DFT results

Crystal & Symmetry & System & Functional & Remark & Result \\
\hline
GaV$_4$Ge & P4/mmm, no. 123 & - & MACE-MPA-0 (machine-learned potential) & - & lowest optical phonon at the zone centre (negative if imaginary) 117.5 cm⁻¹ \\
CuPt-ordered Ga$_{0.5}$Al$_{0.5}$As & - & pressurized to 1.5 GPa & WC & - & volume 22.7 Å³ per atom \\
TiLi$_2$K$_2$Te$_4$ & C222, no. 21 & - & r2SCAN+D3(BJ)-ATM & doubtful & static permittivity 10.2 \\
BaMgB2O5 & C2 & (100) plane strained biaxially by -1% & SevenNet-0+D3(BJ) (machine-learned potential) & - & energy relative to the unstrained cell 0.847 meV/atom; mean in-plane stress, positive in tension -1.038 GPa \\